[DD-PBE0 on r2SCAN+rVV10 geometries] perovskite SrTiO3 with 2 Y substituting for Sr and 1 Sr vacancy per 4 formula units, lowest arrangement found, stress-free, space group Pm (remark: not checked against measurements): calculated band gap = 4.17 eV
[HSE06 on r2SCAN+rVV10 geometries] Pca2₁ HfO2 with 3.12% Ti on the cation sites, stress-free, one quasi-random Hf31TiO64 cell (remark: not checked against measurements): calculated band gap (counting any defect levels) = 4.69 eV
[HSE06 on r2SCAN+rVV10 geometries] monoclinic P21/c ZrO2 doped with 6.25% Ge on the cation sites, clamped to the polar phase's (111) plane at -1% biaxial strain, in its own lowest orientation, one quasi-random Zr30Ge2O64 cell (remark: not checked against measurements; the monoclinic phase is strongly distorted): calculated band gap (counting any defect levels) = 5.60 eV
[DD-PBE0 on r2SCAN+rVV10 geometries] rock-salt OZn: calculated band gap = 2.85 eV; vs observed: OZn (phase not stated): band gap 3.2 eV (near room temperature)